DFT results

| Formula | Symmetry | System | Theory | γ_surf [J m⁻²] | experiment |
|---|---|---|---|---|---|
| TiO2 (titanium dioxide) | Fd-3m | (110) facet | DFT-r2SCAN | 0.6 | TiO2 (rutile, P42/mnm): mean surface energy = 2.2 J/m² (calorimetry) |
| Fe5CoGe6(010) surface | P2/m | - | DFT-r2SCAN | 1.1 | - |